Simulation summary

[DFT-PBE] trigonal SnGe5 [P3m1, no. 156], neutral interstitial H atom (H(i)), cell size N_atoms = 24 (remark: doubtful): average DOS within approximately ±0.4 eV of the Fermi level = 0.151 states/eV per atom
[DFT-PBE] Ta2PdTeS2Se3, ultrathin sheet: average DOS within approximately ±0.4 eV of the Fermi level = 0.167 states/eV per atom, mixing energy relative to isostructural PdTa2S3Se3 and PdTa2Te3Se3 sheets = -3.256 meV atom⁻¹
[vdW-DF2] monoclinic Nb3Zr2CN4 [Cm, no. 8], neutral N monovacancy (VN) (site 3 of 4), cell size N_atoms = 30: average DOS within approximately ±0.4 eV of the Fermi level = 0.360 states/eV per atom
[DFT-PBE] SrNbRu2Si2 [P4mm], Bi substituting for Si (site 2 of 2), 25% Bi: average DOS within approximately ±0.4 eV of the Fermi level = 0.593 states/eV per atom
[LDA (VWN)] TaCrAlC [P-3m1], Ti substituting for Ta, 25% Ti (remark: doubtful: the average over energy may be far from the value at the Fermi level itself, and can even change the other way): average DOS within approximately ±0.4 eV of the Fermi level = 0.580 states/eV per atom
[revPBE] cubic Cu [Fm-3m, no. 225]: average DOS within approximately ±0.4 eV of the Fermi level = 0.284 states/eV per atom
[DFT-PBEsol] tetragonal Ga5Pd [I4/mcm, no. 140]: average DOS within approximately ±0.4 eV of the Fermi level = 0.260 states/eV per atom
[optB88-vdW] monoclinic BiBaO3 [C2/m, no. 12], N atom occupying an O lattice site (NO) (3-fold site), x_N = 16.7%: average DOS within approximately ±0.4 eV of the Fermi level = 0.160 states/eV per atom
[DFT-PBE] covellite CuS [P63/mmc, no. 194]: average DOS within approximately ±0.4 eV of the Fermi level = 0.333 states/eV per atom
[DFT-PBEsol] β-AgLi [Pm-3m, no. 221]: average DOS within approximately ±0.4 eV of the Fermi level = 0.288 states/eV per atom, G_H = 13.01 GPa, VRH-averaged elastic modulus E = 35.92 GPa, highest Γ-point phonon frequency of the simulation cell = 391.8 1/cm, Poisson's ratio (Hill) = 0.381
[DFT-PBEsol] tetragonal FeLaSi [P4/nmm, no. 129], neutral interstitial C atom (C(i)), cell size N_atoms = 24: average DOS within approximately ±0.4 eV of the Fermi level = 0.888 states/eV per atom
[r2SCAN+D3(BJ)] Ti2SSe3 [P3m1], I substituting for Se (site 2 of 3), 1 in 12: average DOS within approximately ±0.4 eV of the Fermi level = 0.279 states/eV per atom
[DFT-r2SCAN] monoclinic Ta3BaO6 [Cm, no. 8]: average DOS within approximately ±0.4 eV of the Fermi level = 0.316 states/eV per atom
[DFT-PBE] orthorhombic SnZr4Hf3 [Pmm2, no. 25], neutral Zr-on-Hf antisite (ZrHf) (site 3 of 3), cell size N_atoms = 32: average DOS within approximately ±0.4 eV of the Fermi level = 1.051 states/eV per atom
[DFT (LDA)] orthorhombic ReMoS4 [Pmma, no. 51]: average DOS within approximately ±0.4 eV of the Fermi level = 0.411 states/eV per atom
[DFT-PBEsol] hexagonal Ti2Zr3Si3 [P63/mcm, no. 193], Hf atom occupying a Ti lattice site (HfTi), x_Hf = 25%: average DOS within approximately ±0.4 eV of the Fermi level = 0.572 states/eV per atom